compound  space group  functional  result
CoNaGeO₄  P2/m  r2SCAN  density 4.77 g/cm³; energy above competing phases 16 meV/atom; cohesive energy 4.74 eV/atom
NbO₂  Immm  r2SCAN  net magnetic moment 0.00 μB per atom
Mn₆ZnO₇  R3̄m  r²SCAN+U  formation energy -1.91 eV per atom
CrZr₂H₆  I4/mmm  r2SCAN  largest atomic moment 2.68 μB; magnetisation 0.51 T; size of the spin polarisation at Fermi level 4 %; lead of parallel spins over the best other order 23 meV per magnetic atom
BaIr2B2  Fddd  PBE  density 11.10 g/cm³; cohesive energy 6.32 eV/atom; states at Fermi level 0.24 per eV per atom
LaB₃O₆  C2/c  r²SCAN+rVV10  net magnetic moment 0.00 μB per atom
MnCo₂S₄  Imma  PBE  density 4.71 g/cm³; energy above competing phases 23 meV/atom; cohesive energy 4.24 eV/atom; states at Fermi level 0.60 per eV per atom
RuSrOF₄  C2/c  r2SCAN  volume 15.7 Å³ per atom
TiCl₃  P1̄  r2SCAN  strongest hopping in the frontier d bands 0.253 eV; spread of the frontier d orbitals' levels 0.11 eV; width W of the frontier d bands 0.89 eV; dimensions in which the strong hoppings join the ions 2
BaRaCs₂Br₆  Fm3̄m  r²SCAN+rVV10  net magnetic moment 0.00 μB per atom
LiN  P4/mmm  r2SCAN  density 1.64 g/cm³; energy above competing phases 44 meV/atom; cohesive energy 3.51 eV/atom; states at Fermi level 0.19 per eV per atom
KMoF6  P42/mcm  PBE  net magnetic moment 0.00 μB per atom